Formula	Space group	System	Functional	Remark	Result
C5NbTa3	Cm	-	DFT (PBEsol)	-	volume 12 Å^3/atom
RuSc2Zn2	I4/mmm	(110) surface plane, thickness t = 6.8 Å	HISS	doubtful: it includes the strain energy of another functional's geometry	γ_surf 1.6 J m⁻²
HfIrMoZr	F-43m	(110) surface plane, thickness t = 9.2 Å	TASK	-	vacuum work function 3.9 eV
Fe3Ga	Cmcm	-	v2-sregTM	-	magnetization M 1.7 μ_B/atom
AlCl3	-	lead atom occupying an aluminum lattice site in a sheet, site fraction 1/8	r2SCAN+rVV10	-	substitution energy E_sub 3.9 eV
CoCu3	P-6m2	(11-20) surface, 5.0 Å film	EAM (force field)	-	γ_surf 1.8 J m⁻²
Ti2GeN	R-3m	Si substituting for Ge, 1 in 7	TM	doubtful: it includes the strain energy of another functional's geometry	substitution energy E_sub 0.1 eV
BaMnRhP2	I-4m2	neutral P-on-Mn antisite, 25-atom cell	DFT (PBEsol)	-	near-Fermi-level density of states (DOS, window half-width ≈ 0.4 eV) 0.579 states/eV per atom
Cu6O8Zn	Fm-3m	-	MACE-MPA-0 (machine-learned potential)	-	ΔE_f -0.8 eV per atom
BaAu2GaSi	Cmme	-	r2SCAN meta-GGA	-	near-Fermi-level density of states (DOS, window half-width ≈ 0.4 eV) 0.472 states/eV per atom
Mo2Se3Te	-	sheet	HSE06 hybrid DFT	doubtful	electron affinity 4.0 eV
BaGe2Rh2	I4/mmm	(101) surface plane, thickness t = 7.9 Å	HISS	-	vacuum work function 3.8 eV
La2SSeTe4	Amm2	-	r2SCAN+D3(BJ)	-	near-Fermi-level density of states (DOS, window half-width ≈ 0.2 eV) 0.155 states/eV per atom
HfNW	P3m1	(11-20) surface plane, thickness t = 7.8 Å	MS1	-	vacuum work function 3.3 eV
CuIrO6Sr2	I4/m	(100) surface plane, thickness t = 10.6 Å	r2SCAN meta-GGA	not the ground state; doubtful	near-Fermi-level density of states (DOS, window half-width ≈ 0.2 eV) 0.300 states/eV per atom; electron spin polarization in an energy window around E_F 29.28 %
MgO4Zn3	Cc	gallium atom occupying a zinc lattice site (site 3 of 3), site fraction 1/12	HSE06 hybrid DFT	doubtful: it includes the strain energy of another functional's geometry	substitution energy E_sub 0.4 eV
Rh6Sc5Zr	Cmmm	(010) surface plane, thickness t = 6.7 Å	r2SCAN+rVV10	-	γ_surf 1.9 J m⁻²
AsB4P2Sb	R3m	(11-20) surface plane, thickness t = 8.4 Å	DFT-LDA	-	electron affinity 5.0 eV
SrSiV2O8	P-3	(10-10) surface, 9.2 Å film	r2SCAN meta-GGA	-	γ_surf 0.8 J m⁻²
AuPd2Sn4	R-3m	(10-11) surface plane, thickness t = 11.2 Å	vdW-DF-cx	doubtful: it includes the strain energy of another functional's geometry	γ_surf 0.9 J m⁻²
Ru5Rh2Al7	P2/m	Si substituting for Al (site 3 of 4), 1 in 14	HISS	-	near-Fermi-level density of states (DOS, window half-width ≈ 0.4 eV) 0.250 states/eV per atom
InSe3Y4	I4/mmm	-	r2SCAN meta-GGA	-	volume 26 Å^3/atom
β-O2Pb	P42/mnm	rhenium atom occupying a lead lattice site, site fraction 1/8	DFT (PBEsol)	-	computed E_LUMO − E_HOMO 0.000 eV
Au2CoCuSn4	P3m1	(11-20) surface plane, thickness t = 4.1 Å	HSE06 hybrid DFT	doubtful: it includes the strain energy of another functional's geometry	γ_surf 0.9 J m⁻²